Simulation summary

Crystal	System	Theory	Remark	Result
a-SiO2 (4.1 OH/nm²)	reaction O-H* + SiMe3(NHSiMe3) → O-SiMe3* + SiMe3(NH2) (SiMe3(NHSiMe3) = hexamethyldisilazane), 1.45 nm² slab cell, gas phase at 10 Pa	transition-state theory on ωB97M-V//r2SCAN+rVV10	not checked against measurements; one patch of a glass that a learned potential made; the reference surface relaxed to a lower form; the slab has a lower form	log10 k in s⁻¹ for the product desorption step at 250 °C 12.8
a-Si3N4 with 4.3 NH2/nm² and 4.3 NH/nm²	reaction N-H* + RuCp2 → N-Ru(C5H5)* + CpH (RuCp2 = bis(cyclopentadienyl)ruthenium) at a full inhibitor layer of acetic acid (bound by AcOH + NH2* → C2H3O2* + NH3; 4.3 per nm²), 1.16 nm² slab cell, gas phase at 10 Pa	transition-state theory on r2SCAN+rVV10	not checked against measurements; its edge-sharing tetrahedra may be unusually reactive; one patch of a glass that a learned potential made; the slab has a lower form; with estimated vibrations	log10 k in s⁻¹ for the product desorption step at 250 °C 6.6; log10 of the reaction probability per surface collision at 250 °C -29.2
a-HfO2 (6.7 OH/nm²)	reaction O-H* + Hf(NEtMe)4 → O-Hf(NEtMe)3* + HNEtMe (Hf(NEtMe)4 = tetrakis(ethylmethylamido)hafnium) at a full inhibitor layer of acetylacetone (enol) (bound by Hacac + OH* → C5H7O2* + H2O; 3.3 per nm²), 1.19 nm² slab cell, gas phase at 10 Pa	transition-state theory on ωB97M-V//r2SCAN+rVV10	not checked against measurements; a surface atom is drawn up, over an unknown barrier; one patch of a glass that a learned potential made; with estimated vibrations	log10 k in s⁻¹ for the product desorption step at 250 °C 12.7
H/Si(100)-(2×1) at one H per dimer atom	reaction Si-H* + HfCp2Cl2 → Si-Cl* + HfH(C5H5)2Cl (HfCp2Cl2 = dichlorobis(cyclopentadienyl)hafnium), 1.18 nm² slab cell, gas phase at 10 Pa	transition-state theory on ωB97M-V//r2SCAN+rVV10	not checked against measurements	log10 k in s⁻¹ for the product desorption step at 250 °C 12.9
amorphous Al2O3 with 7.2 OH per nm²	reaction C2H6ClOSi* + H* → C2H7ClOSi at a full inhibitor layer of dichlorodimethylsilane (bound by SiMe2Cl2 + H* → SiC2H6Cl* + HCl; 3.6 per nm²), 1.11 nm² cell	transition-state theory on r2SCAN+rVV10	this method missed its lab check on layers' densities and losses; one patch of a glass that a learned potential made; the slab has a lower form	log10 k in s⁻¹ for the product desorption step at 250 °C 12.1